Simulation summary

We ran transition-state theory on r2SCAN+rVV10 on the reaction Ru(tmm)(CO)3 → Ru(tmm)(CO)2* + CO (Ru(tmm)(CO)3 = tricarbonyl(trimethylenemethane)ruthenium) at a full inhibitor layer of benzotriazole (bound by benzotriazole + OH* → C6H4N3* + H2O; 2.1 per nm²), less one molecule per cell, on amorphous SiO2 with 4.1×10¹⁴ OH/cm² (cell footprint 1.45 nm², gas pressure set to 10 Pa) (remark: not checked against measurements; a lower path may exist; from a constrained structure, not a true saddle; one patch of a glass that a learned potential made; the reference layer relaxed to a lower form; the slab has a lower form; with estimated vibrations) and found that its log10(A / s⁻¹) for the reaction from the adsorbed state at 250 °C is 11.9 and its log10 of the forward rate constant from the adsorbed state (s⁻¹) at 250 °C is -8.6. We ran transition-state theory on r2SCAN+rVV10 on the reaction [S]* + MoF6 → F* + [S]MoF5* at a full inhibitor layer of butanethiol (bound by BuSH → C4H9* + S* + ½ H2; 2.7 per nm²) on clean W(110) surface (cell footprint 1.48 nm², gas pressure set to 10 Pa) (remark: not checked against measurements; from a constrained structure, not a true saddle; with estimated vibrations) and found that its log10(A / s⁻¹) for the reaction from the adsorbed state at 400 °C is 13.2 and its log10 of the forward rate constant from the adsorbed state (s⁻¹) at 400 °C is 2.9. We ran transition-state theory on r2SCAN+rVV10 on the reaction Mo(CO)6 → MoC6O6(NH2)* (in which the surface's Si-N bond parts, with what it took from the surface in brackets) on amorphous Si3N4, surface groups: 4.3 NH2/nm² + 4.3 NH/nm² (cell footprint 1.16 nm², gas pressure set to 10 Pa) (remark: this method missed its lab check on sticking probabilities; its edge-sharing tetrahedra may be unusually reactive; one patch of a glass that a learned potential made; the slab has a lower form; with estimated vibrations) and found that its log10(A / s⁻¹) for the reaction from the adsorbed state at 250 °C is 12.6 and its log10 of the forward rate constant from the adsorbed state (s⁻¹) at 250 °C is -2.2.